First-principles data

[HSE06 hybrid DFT] Br1 Cs2 F5 K1 Mo1 (space group I4mm), biaxial ε∥ = -1.5%, (001) plane: out-of-plane strain normal to (001) = 3.198 %
[r2SCAN meta-GGA] Al2 As1 Sb1 (space group I-42d), biaxial ε∥ = -1.2%, (001) plane: out-of-plane strain normal to (001) = 1.137 %
[HSE06 hybrid DFT] As1 B1 Si2 (space group I-42d), biaxial ε∥ = +1.5%, (001) plane: out-of-plane strain normal to (001) = -0.967 %
[r2SCAN meta-GGA] Al2 Ga1 In1 N4 (space group I-4), biaxial ε∥ = +3%, (001) plane: out-of-plane strain normal to (001) = -3.634 %
[r2SCAN meta-GGA] Ag3 Au1 (space group I4/mmm), biaxial ε∥ = -2%, (001) plane: out-of-plane strain normal to (001) = 2.961 %
[r2SCAN meta-GGA] Al1 B1 Ga2 N4 (space group P-42m), biaxial ε∥ = +1.5%, (001) plane: out-of-plane strain normal to (001) = -1.465 %
[r2SCAN meta-GGA] Ni1 Ti2 (space group I4/mmm), biaxial ε∥ = +2.4%, (001) plane: out-of-plane strain normal to (001) = -2.640 %
[DFT (PBEsol)] Na1 O2 Tb1 (space group I4_1/amd), biaxial ε∥ = +0.5%, (001) plane: out-of-plane strain normal to (001) = -0.596 %
[r2SCAN meta-GGA] Hf1 In1 Ti1 Zn1 (space group P4mm), biaxial ε∥ = +1.2%, (001) plane: out-of-plane strain normal to (001) = -1.666 %
[r2SCAN meta-GGA] Ag2InBS4 (space group I-4), +3% biaxial strain in the (001) plane: out-of-plane strain normal to (001) = -4.412 %
[HSE06 hybrid DFT] Ge (space group P4_32_12), biaxial ε∥ = +1.5%, (001) plane: out-of-plane strain normal to (001) = -0.861 %
[r2SCAN+D3(BJ)] SeO2 (space group P42/mbc), -3% biaxial strain in the (001) plane: out-of-plane strain normal to (001) = 0.315 %